Simulation summary

r²SCAN+rVV10 predicts that a Si atom (in C5H14OSbSeSi; bonded to 3 C and Se) of the adsorbed product of the step O-Sb(OEt)2* + Se(SiMe3)2 → O-Sb(OEt)(Se(SiMe3))* + SiMe3(OEt) (earlier: Sb(OEt)3 binds at O-H and loses OEt as EtOH) on hydroxylated α-cristobalite SiO₂(101) (single silanols, 4.9 OH/nm²) (adsorbate coverage of 0.61 per nm²) (remark: the product may have lower forms) has a shortest bond length Si-C of 1.86 Å, a longest bond length Si-C of 1.87 Å, a bond length Si-Se of 2.31 Å and a height above the adsorbate-free surface's top heavy atom of 2.7 Å.